- WGe2 in Pnma, No. 62: r2SCAN-L reflectance at 589 nm 47.53 %, 589 nm refractive index 5.079, extinction coefficient κ (λ = 589 nm) 1.329, 193 nm refractive index 1.825, extinction coefficient κ (λ = 193 nm) 3.639
- InYAl2N4 in P3m1, No. 156, -1.5% biaxial strain in the (0001) plane: M06-2X calculated lowest direct bandgap 5.191 eV